First-principles data

Ru2BC3 (Fmm2, no. 42)
functional: GGA-PBEsol
density of states within about 0.4 eV of the Fermi level: 0.556 states/eV per atom
shear modulus (Hill average): 130.4 GPa
Young's modulus (Hill average): 340.1 GPa
Poisson's ratio (Hill average): 0.304
longitudinal speed of sound in a polycrystal: 7.643 km/s
transverse speed of sound in a polycrystal: 4.053 km/s

AlSCl (P2_1/m, no. 11)
functional: HSE06+D3(BJ)
volume: 23 Å³ per atom

Au5Co (Cmmm, no. 65), ferromagnetic (010) planes stacked antiferromagnetically
functional: GGA-PBEsol
volume: 16 Å³ per atom

Ag4TiTe4 (I-42m, no. 121)
functional: GGA-PBEsol
mean electron effective mass: 0.98 electron masses

MnFe2Si (Fm-3m, no. 225)
functional: GGA-PBEsol
density of states within about 0.2 eV of the Fermi level: 1.002 states/eV per atom
mean Fermi velocity: 1.343 10⁵ m/s
spin polarisation near the Fermi level: 98.08 %
largest spin moment on one atom: 2.429 μB
magnetocrystalline anisotropy (positive for an easy axis): 0.000 meV/atom
magnetocrystalline anisotropy per volume (positive for an easy axis): 0.000 MJ/m³

Ag6AlSn3 (Cm)
functional: PET-OMAD-S (machine-learned potential)
shear modulus (Hill average): 16.39 GPa
Young's modulus (Hill average): 45.72 GPa
Poisson's ratio (Hill average): 0.395
longitudinal speed of sound in a polycrystal: 3.278 km/s
transverse speed of sound in a polycrystal: 1.366 km/s
elastic Debye temperature: 171.0 K

TaIrCuIn (F-43m, no. 216)
functional: r²SCAN
hole mass (harmonic mean over directions): 0.727 m_e
shear modulus (Hill average): 32.89 GPa
Young's modulus (Hill average): 93.74 GPa
elastic constant C11: 213.0 GPa
elastic constant C12: 206.8 GPa

CaLaIr4As4 (P4/mmm, no. 123), (001)-plane biaxial strain: +4.5%, cell clamped out of plane
functional: GGA-PBEsol
density of states within about 0.2 eV of the Fermi level: 0.646 states/eV per atom
energy relative to the unstrained cell: 67.59 meV/atom
mean in-plane stress, positive in tension: 11.61 GPa

K2CdGeSe3S (P2, no. 3)
functional: HSE
volume: 28 Å³ per atom

NaZnSeH (R-3m, no. 166)
functional: LDA
hole mass (harmonic mean over directions): 0.526 m_e

Cd4SnSTe2Se2 (C2/m)
functional: HSE
density of states within about 0.2 eV of the Fermi level: 0.072 states/eV per atom

KVF2Cl2 (P4/mmm, no. 123)
functional: PBEsol+DMFT
largest lasting moment of a d shell in the paramagnet: 1.985 μB
largest instantaneous moment of a d shell: 2.134 μB